Computed values

Formula, System, Method, Remark, Work function (WF) of the surface with the adsorbed species [eV]
bare Cu(111), "adsorbed product of the step TaCl5 → TaCl4* + Cl*, coverage 1.14 per nm²", r2SCAN on r2SCAN+rVV10 geometries, the product may have lower forms, 5.04
clean TiN(100), "adsorbed product of the step CCTBA → CO* + C11H10Co2O5* (CCTBA dissociates at its Co-C bond), 0.86 nm⁻² coverage", r2SCAN on r2SCAN+rVV10 geometries, the product may have lower forms, 4.05